With r2SCAN meta-GGA, we obtain for Cu2Na2Si2O7 (#5) (remark: the magnetic order is undecided) a maximum magnetic moment on an individual atom of 0.68 μ_B, a spontaneous magnetization of 0.15 T and an E(lowest non-FM order) − E(FM) of -0.1 meV per magnetic atom.

Calculations on In4FeCdO8 (#216) with r2SCAN+U yield a maximum magnetic moment on an individual atom of 3.44 μ_B, a spontaneous magnetization of 0.00 T and an E(lowest non-FM order) − E(FM) of -2 meV per magnetic atom.

With r2SCAN+U, we obtain for BaVO2 (P4/mmm) a maximum magnetic moment on an individual atom of 1.78 μ_B, a spontaneous magnetization of 0.00 T and an E(lowest non-FM order) − E(FM) of -233 meV per magnetic atom.

With r2SCAN meta-GGA, we obtain for MnHo4S7 (#8) (remark: 4f moments left out) a maximum magnetic moment on an individual atom of 4.34 μ_B, a spontaneous magnetization of 0.00 T and an E(lowest non-FM order) − E(FM) of -9 meV per magnetic atom.

With r2SCAN meta-GGA, we obtain for GaPdRhUGe (#129) (remark: the magnetic order is undecided) a maximum magnetic moment on an individual atom of 2.44 μ_B, a spontaneous magnetization of 0.36 T, a magnitude of the spin polarization at the Fermi level of 15 % and an E(lowest non-FM order) − E(FM) of 0.0 meV per magnetic atom.

Calculations on Mn2Zr6N7 (P4/mmm) with r2SCAN meta-GGA yield a maximum magnetic moment on an individual atom of 3.62 μ_B, a spontaneous magnetization of 0.00 T, a magnitude of the spin polarization at the Fermi level of 0.0 % and an E(lowest non-FM order) − E(FM) of -25 meV per magnetic atom.

Calculations on CoNaS2 (#140) with r2SCAN meta-GGA yield a maximum magnetic moment on an individual atom of 2.31 μ_B, a spontaneous magnetization of 0.00 T, a magnitude of the spin polarization at the Fermi level of 0.0 % and an E(lowest non-FM order) − E(FM) of -182 meV per magnetic atom.

Calculations on CrGdTeO6 (#163) with r2SCAN+U yield a maximum magnetic moment on an individual atom of 6.88 μ_B, a spontaneous magnetization of 0.00 T and an E(lowest non-FM order) − E(FM) of -3 meV per magnetic atom.

With r2SCAN meta-GGA, we obtain for BiEuS2F (#129) a maximum magnetic moment on an individual atom of 6.58 μ_B, a spontaneous magnetization of 0.71 T, a magnitude of the spin polarization at the Fermi level of 82 % and an E(lowest non-FM order) − E(FM) of 0.0 meV per magnetic atom.

With r2SCAN+U, we obtain for Mn2CoF6 (#162) a maximum magnetic moment on an individual atom of 4.27 μ_B, a spontaneous magnetization of 0.74 T and an E(lowest non-FM order) − E(FM) of -25 meV per magnetic atom.

Calculations on LiSc2Ga3 (P63/mmc) with r2SCAN meta-GGA yield a maximum magnetic moment on an individual atom of 0.05 μ_B, a spontaneous magnetization of 0.02 T, a magnitude of the spin polarization at the Fermi level of 6 % and an E(lowest non-FM order) − E(FM) of 0.6 meV per magnetic atom.

Calculations on MnCuF4 (#4) with r2SCAN+U yield a maximum magnetic moment on an individual atom of 4.24 μ_B and a spontaneous magnetization of 0.69 T.